First-principles data

Q: What does DFT (r2SCAN) give for cubic Sr3Co4Sn4 (I-43m)?
A: The formation energy is -0.24 eV per atom.

Q: What does DFT (r2SCAN) give for hexagonal Hf3Zr3RhBi2 (P-62m)?
A: The field gradient Vzz (Hf) is -13.0 ×10²¹ V/m², the field gradient's asymmetry (Hf) is 0.28, the quadrupole coupling size (Hf) is 1056 MHz, the highest NQR line (Hf) is 225 MHz, the field gradient Vzz (Zr) is 6.59 ×10²¹ V/m² and the field gradient's asymmetry (Zr) is 0.71.

Q: What does DFT (r2SCAN) give for CaRhPtGe2 (I-4m2)?
A: The mean Bader basin volume (Ca) is 13.4 Å³, the mean Bader basin volume (Rh) is 19.2 Å³, the mean Bader basin volume (Pt) is 22.3 Å³ and the mean Bader basin volume (Ge) is 17.8 Å³.

Q: What does DFT (r2SCAN) give for cubic Ba2TbReO6 (Fm-3m) (remark: With all its spins parallel, the crystal lies 12 meV per spin above this order in r2SCAN, which is far more than in the model. So its spins don't follow the model, and none of these values can be relied on)?
A: The mean spins with what they induce (Re) is 1.85 μB.

Q: What does DFT (r2SCAN) give for monoclinic Pd5Bi2Sb2 (C2/m)?
A: The interband ε2 (3 eV) is 13 and the interband ε2 (5 eV) is 8.7.

Task: estimate the DFT (r2SCAN) result for AuGeSi (Pmm2).
Answer: states at the Fermi level 0.17 per eV per atom

Task: estimate the DFT (r2SCAN) result for tetragonal CrRu4Al3 (P4/mmm).
Answer: shear modulus 126 GPa, Young's modulus 318 GPa, Poisson ratio 0.26, density 8.45 g/cm³, hydrostatic bulk modulus 224 GPa and universal anisotropy index 0.13

Task: estimate the r²SCAN+rVV10 result for C16H16O2S (P-1).
Answer: volume 9.2 Å³ per atom

Q: What does DFT (r2SCAN) give for tetragonal CuSc5Se4 (I4/m)?
A: The elastic constant (C11) is 159 GPa, the elastic constant (C12) is 47.4 GPa, the elastic constant (C13) is 30.4 GPa, the elastic constant (C33) is 201 GPa, the elastic constant (C44) is 39.8 GPa and the elastic constant (C66) is 49.0 GPa.

Q: What does r²SCAN+rVV10 give for triclinic C28H22Cl2N2 (P-1)?
A: The volume is 9.7 Å³ per atom.

Task: estimate the r²SCAN+rVV10 result for monoclinic AuSn2Se4 (Cc).
Answer: colour CIELAB (L*) 63, colour CIELAB (a*) 0.00, colour CIELAB (b*) -2 and colour CIELAB (C*) 2

Q: What does DFT (r2SCAN) give for cubic Gd2MgTl (Fm-3m)?
A: The interband ε2 (3 eV) is 12 and the interband ε2 (5 eV) is 5.2.

Q: What does DFT (r2SCAN) give for hexagonal Sr2Pd7Al12 (P-6)?
A: The nearest neighbours (Pd–Al) is 2.50 Å, the nearest neighbours (Sr–Al) is 3.24 Å and the nearest neighbours (Sr–Pd) is 3.27 Å.

Q: What does hybrid DFT (HSE06) give for TlSr2RuO6 (C2/m)?
A: The theoretical band gap is 1.78 eV.

Q: What does r²SCAN+rVV10 give for Fr5BrF4 (C2/m)?
A: The volume is 32.2 Å³ per atom.

Q: What does DFT (r2SCAN) give for tetragonal Y3Pt12Sb (P4/mmm)?
A: The theoretical band gap is 0.00 eV.

Q: What does DFT (r2SCAN) give for tetragonal CaYSi4 (I-4m2)?
A: The permittivity at 633 nm (ε1) is -3.0 and the permittivity at 633 nm (ε2) is 20.

Q: What does DFT (r2SCAN) give for orthorhombic KBiCd2F8 (Pmmm)?
A: The electron effective mass is 0.88 electron masses.

Task: estimate the DFT (r2SCAN) result for tetragonal Hf2ZrNi (P4/mmm).
Answer: states at the Fermi level 0.88 per eV per atom

Task: estimate the hybrid DFT (HSE06) result for monoclinic Zn2PaI8 (C2/m).
Answer: theoretical least direct gap 3.18 eV

Q: What does r²SCAN+rVV10 give for monoclinic Cs6AuH3F2 (C2/m)?
A: The electron density of states mass is 1.1 m_e, the effective density of conduction states at 300 K is 2.9e+19 per cm³, the distance to the next conduction band is 0.61 eV, the hole mass is 1.1 m_e, the hole density of states mass is 1.8 m_e and the effective density of valence states at 300 K is 6e+19 per cm³.

Q: What does DFT (r2SCAN) give for orthorhombic ZrRhAl (Pnma)?
A: The permittivity at 633 nm (ε1) is 1.5 and the permittivity at 633 nm (ε2) is 22.

Q: What does DFT (r2SCAN) give for monoclinic Na2Au2Si (C2/c)?
A: The states at the Fermi level per eV per atom of its element (Au 5d) is 0.11 and the states at the Fermi level per eV per atom of its element (Si 3p) is 0.58.

Task: estimate the r²SCAN+rVV10 result for La4RuTe3 (P2/c).
Answer: states at Fermi level with spin-orbit coupling 0.27 per eV per atom